DFT results

With r2SCAN+U, we obtain for LiCoFeO4 in Imma a volume of 9 Å³/atom.

With r²SCAN, we obtain for monoclinic Ba2PtAuZn in #11 a colour CIELAB (L*) of 72, a colour CIELAB (a*) of 2, a colour CIELAB (b*) of 4 and a colour CIELAB (C*) of 4.